{"compound": "adsorbed HCOO on Ru(10-15) (cyclopentadienyl precoverage 1.8 nm⁻²)", "system": "surface cell area 1.69 nm²", "method": "rev-vdW-DF2", "shortest O–Ru bond length between adsorbate and surface [angstrom]": 2.09, "intramolecular O–C bond length of the adsorbed species [angstrom]": 1.27, "intramolecular C–H bond length of the adsorbed species [angstrom]": 1.11}